{"formula": "reaction CNH2* → NH2* + C* on Si-terminated ZrSi2(021) (axes c < a < b)", "xc": "RPBE//rev-vdW-DF2", "intrinsic activation energy of the surface step, from the adsorbed reactant [eV]": 0.43}
{"formula": "face-centered cubic Rh", "case": "r2SCAN structure", "xc": "r2SCAN + Boltzmann transport with a constant relaxation time", "remark": "this method missed its lab check on Hall coefficients for a constant mean free path", "ordinary Hall effect (OHE) coefficient at 295 K (weak field, negative for electrons) [×10⁻¹⁰ m³/C]": 0.652}